DFT results

MgS2Zn (space group P3m1), (0001) in-plane biaxial strain of +1.2% by DFT (r2SCAN) → strain perpendicular to the (0001) plane -0.896 %
Mo2SSe2Te (space group R3m), (0001) in-plane biaxial strain of +1.2% by r2SCAN+D3(BJ) → strain perpendicular to the (0001) plane -0.710 %
Al2PAs (space group R-3m), +0.8% biaxial strain in the (0001) plane by DFT (r2SCAN) → strain perpendicular to the (0001) plane -0.657 %
Ge3S2Se2Sn (space group R3m), (0001) in-plane biaxial strain of -1.5% by DFT (PBEsol) → strain perpendicular to the (0001) plane 1.764 %
Ge4SSeTe2 (space group R3m), (0001) in-plane biaxial strain of -1% by DFT (r2SCAN) → strain perpendicular to the (0001) plane 1.595 %
CuPt-ordered AlAs2Ga, (0001) in-plane biaxial strain of -0.75% by DFT (r2SCAN) → strain perpendicular to the (0001) plane 0.348 %
Al5As2P3 (space group R3m), (0001) in-plane biaxial strain of +1.5% by DFT (r2SCAN) → strain perpendicular to the (0001) plane -0.725 %
HfS6Ti2 (space group P-31m), (0001) in-plane biaxial strain of -1% by r2SCAN+D3(BJ) → strain perpendicular to the (0001) plane 0.411 %
HfMoS3Te (space group P3m1), -0.8% biaxial strain in the (0001) plane by r2SCAN+rVV10 → strain perpendicular to the (0001) plane 0.346 %
Hf2PbC (space group P63/mmc), +0.75% biaxial strain in the (0001) plane by DFT (r2SCAN) → strain perpendicular to the (0001) plane -0.443 %
Al3As2Sb (space group P3m1), (0001) in-plane biaxial strain of +1% by DFT (r2SCAN) → strain perpendicular to the (0001) plane -0.480 %
CsCdTlCl6 (space group P312), -1.5% biaxial strain in the (0001) plane by DFT (r2SCAN) → strain perpendicular to the (0001) plane 1.941 %